Formula; Symmetry; System; Theory; Electron affinity [eV]; observed
V2CaBaO7(001) surface; No. 62; top layer O, then O and O, from the bulk band edges; DFT (r2SCAN); 4.1; -
chalcopyrite AlGaN2(102) surface; -; top layer AlGaN2, then AlGaN2, from the bulk band edges; DFT (r2SCAN); 2.8; -
β-ReCl4(010) surface; -; top layer 2 Cl, then 2 Cl, from the bulk band edges; hybrid DFT (HSE06); 5.1; -
Ba3Sb2O(010) surface; No. 55; top layer Ba, then O, from the bulk band edges; hybrid DFT (HSE06); 1.0; -
orthorhombic AlAgO2(110) surface; -; top layer AlO, then O, from the bulk band edges; DFT (r2SCAN); 5.4; -
Ba3Sb4(101) surface; No. 43; top layer Sb, then Sb and 2 Ba, from the bulk band edges; r2SCAN+rVV10; 3.2; -
orthorhombic Mo3Y2O12(010) surface; No. 60; top layer 2 O, then 2 O, Mo and 2 Mo, from the bulk band edges; DFT (r2SCAN); 5.3; -
SnBa2F8(110) surface; No. 12; top layer F, then Ba, from the bulk band edges; DFT (r2SCAN); 2.0; -
Ta2O5; Pmmn; (010) surface, ending in O over TaO, from the bulk band edges; hybrid DFT (HSE06); 4.1; Ta2O5 (phase not stated): electron affinity = 3.2 eV
Ni3Ca2O8(100) surface; No. 12; top layer Ca, then 4 O, from the bulk band edges; r2SCAN+U; 1.9; -
W2SrO6(021) surface; No. 12; top layer O, then O and W, from the bulk band edges; hybrid DFT (HSE06); 3.0; -
CuGd3SiS7(11-20) surface; No. 173; top layer Gd, then GdS, from the bulk band edges; hybrid DFT (HSE06); 2.3; -